Task: estimate the DFT (PBEsol) result for Mg2CdZnS4 in P-42m.
Answer: hole effective mass (harmonic mean over directions) 0.497 mₑ, arithmetic mean of the Voigt and Reuss shear moduli 20.80 GPa, Hill-averaged Young's modulus 56.26 GPa, highest Gamma-point phonon wavenumber of the calculated cell 348.3 cm⁻¹, excess enthalpy over a mechanical mixture of P4̄3m Mg₃ZnS₄ and P4̄3m Cd₃ZnS₄ -0.659 meV per atom and Hill-averaged Poisson ratio 0.353

Q: What does r²SCAN+D3(BJ)-ATM give for Ca3AsF3 in P21/m (remark: doubtful)?
A: The hole effective mass (harmonic mean over directions) is 0.847 mₑ.

Task: estimate the r2SCAN meta-GGA result for AgHgAlTe₃ in No. 8 (remark: doubtful).
Answer: hole effective mass (harmonic mean over directions) 0.179 mₑ

Task: estimate the rMGGAC result for Rb₂MgSnSe₄ in No. 82 (remark: doubtful: the run may have ended in a false, metastable or unconverged electronic or spin state).
Answer: hole effective mass (harmonic mean over directions) 0.968 mₑ

Q: What does r2SCAN meta-GGA give for Pb₂CdSe₂Te in No. 156?
A: The hole effective mass (harmonic mean over directions) is 0.461 mₑ.

Task: estimate the r2SCAN meta-GGA result for Ba₂CaB₂S₆ in No. 12.
Answer: hole effective mass (harmonic mean over directions) 0.730 mₑ

Task: estimate the r2SCAN meta-GGA result for RbYSTe in R3m.
Answer: hole effective mass (harmonic mean over directions) 0.452 mₑ

Task: estimate the DFT (PBEsol) result for MgTl₂SeSTe₂ in No. 1.
Answer: hole effective mass (harmonic mean over directions) 0.088 mₑ, arithmetic mean of the Voigt and Reuss shear moduli 11.96 GPa, Hill-averaged Young's modulus 31.03 GPa, Hill-averaged Poisson ratio 0.297 and longitudinal wave speed cL in a polycrystal 2.612 km/s

Q: What does r2SCAN meta-GGA give for CsLaTe2 in R3m?
A: The hole effective mass (harmonic mean over directions) is 0.645 mₑ.

Task: estimate the rVV10 result for Sn₃Ge₂S₁₀ in No. 164.
Answer: hole effective mass (harmonic mean over directions) 1.313 mₑ, arithmetic mean of the Voigt and Reuss shear moduli 20.20 GPa, Hill-averaged Young's modulus 51.48 GPa, elastic stiffness constant C11 116.9 GPa and elastic stiffness constant C12 38.23 GPa

Q: What does MVS give for Cd₃SSeTe in No. 44?
A: The hole effective mass (harmonic mean over directions) is 0.378 mₑ.

Q: What does rev-vdW-DF2 give for Ga₂Si₂O₇ in No. 12?
A: The hole effective mass (harmonic mean over directions) is 1.530 mₑ.

Task: estimate the r²SCAN+D4 result for Ca2AgInTe4 in I-42m (remark: doubtful).
Answer: hole effective mass (harmonic mean over directions) 1.749 mₑ

Q: What does DFT (PBEsol) give for Li₂MgHgF₆ in No. 146?
A: The hole effective mass (harmonic mean over directions) is 3.564 mₑ, the arithmetic mean of the Voigt and Reuss shear moduli is 23.76 GPa, the Hill-averaged Young's modulus is 62.08 GPa, the elastic stiffness constant C11 is 101.3 GPa and the elastic stiffness constant C12 is 44.90 GPa.

Task: estimate the HLE17 result for Hf₂Ni₂AlSb in No. 122 (remark: doubtful: the gap is so narrow that the bands may be inverted).
Answer: hole effective mass (harmonic mean over directions) 0.511 mₑ

Q: What does DFT (PBEsol) give for SrPdF6 in Fm-3m (remark: doubtful)?
A: The hole effective mass (harmonic mean over directions) is 5.521 mₑ.

Q: What does r2SCAN meta-GGA give for Cs2PtH4 in I4/mmm (remark: doubtful)?
A: The hole effective mass (harmonic mean over directions) is 6.125 mₑ.

Q: What does DFT-LDA give for ScLuO₃ in No. 187?
A: The hole effective mass (harmonic mean over directions) is 1.912 mₑ.

Task: estimate the vdW-DF result for SbInS₃ in No. 161.
Answer: hole effective mass (harmonic mean over directions) 1.016 mₑ, elastic stiffness constant C11 55.73 GPa, elastic stiffness constant C12 40.87 GPa, elastic stiffness constant C13 16.07 GPa and elastic stiffness constant C33 41.49 GPa

Task: estimate the DFT (PBEsol) result for LiBiF₆ in No. 149 (remark: doubtful).
Answer: hole effective mass (harmonic mean over directions) 4.169 mₑ

Task: estimate the BLYP result for KCoSe₂ in No. 160.
Answer: hole effective mass (harmonic mean over directions) 2.753 mₑ

Task: estimate the DFT (PBEsol) result for Cu3AlGa2S6 in C2/m (remark: doubtful).
Answer: hole effective mass (harmonic mean over directions) 0.631 mₑ

Q: What does rVV10 give for InSiS₃ in No. 12?
A: The hole effective mass (harmonic mean over directions) is 1.157 mₑ, the arithmetic mean of the Voigt and Reuss shear moduli is 16.26 GPa, the Hill-averaged Young's modulus is 41.22 GPa, the highest Gamma-point phonon wavenumber of the calculated cell is 575.4 cm⁻¹ and the Hill-averaged Poisson ratio is 0.268.

Q: What does DFT (PBEsol) give for LuGaAl₂Se₆ in No. 160?
A: The hole effective mass (harmonic mean over directions) is 0.448 mₑ, the arithmetic mean of the Voigt and Reuss shear moduli is 17.28 GPa, the Hill-averaged Young's modulus is 43.74 GPa, the elastic stiffness constant C11 is 94.32 GPa and the elastic stiffness constant C12 is 29.60 GPa.

Q: What does r2SCAN meta-GGA give for In₃PO₇ in No. 160 (remark: doubtful)?
A: The hole effective mass (harmonic mean over directions) is 2.872 mₑ.

Task: estimate the AM05 result for SrAl₂Te₂Se₂ in No. 30.
Answer: hole effective mass (harmonic mean over directions) 0.669 mₑ and excess enthalpy over a mechanical mixture of P4/nbm SrAl₂Te₄ and P4/nbm SrAl₂Se₄ 18.17 meV per atom

Task: estimate the DFT (PBEsol) result for LaAgCdP₂ in No. 156.
Answer: hole effective mass (harmonic mean over directions) 0.243 mₑ, arithmetic mean of the Voigt and Reuss shear moduli 38.81 GPa, Hill-averaged Young's modulus 100.7 GPa, elastic stiffness constant C11 154.0 GPa and elastic stiffness constant C12 50.06 GPa

Q: What does DFT (PBEsol) give for MgAlGaSnAs₄ in No. 82?
A: The hole effective mass (harmonic mean over directions) is 0.139 mₑ, the arithmetic mean of the Voigt and Reuss shear moduli is 28.98 GPa, the Hill-averaged Young's modulus is 74.89 GPa, the highest Gamma-point phonon wavenumber of the calculated cell is 328.8 cm⁻¹, the excess enthalpy over a mechanical mixture of I4̄2m MgGa₂SnAs₄ and I4̄2m MgAl₂SnAs₄ is 1.320 meV per atom and the Hill-averaged Poisson ratio is 0.292.

Task: estimate the r2SCAN meta-GGA result for YLuTi₂N₂O₄ in No. 5.
Answer: hole effective mass (harmonic mean over directions) 0.957 mₑ and highest Gamma-point phonon wavenumber of the calculated cell 882.3 cm⁻¹

Q: What does DFT (PBEsol) give for MgCdZn₃Se₅ in No. 160?
A: The hole effective mass (harmonic mean over directions) is 0.320 mₑ, the arithmetic mean of the Voigt and Reuss shear moduli is 21.23 GPa, the Hill-averaged Young's modulus is 56.70 GPa, the elastic stiffness constant C11 is 86.53 GPa and the elastic stiffness constant C12 is 44.25 GPa.

Q: What does OFR2 give for Mg2AsP3 in C2?
A: The hole effective mass (harmonic mean over directions) is 0.349 mₑ.

Task: estimate the DFT (PBEsol) result for CdSnO3 in R-3c.
Answer: hole effective mass (harmonic mean over directions) 2.059 mₑ, arithmetic mean of the Voigt and Reuss shear moduli 69.68 GPa, Hill-averaged Young's modulus 184.0 GPa, energy relative to the R3̄ phase 32.06 meV per atom and Hill-averaged Poisson ratio 0.321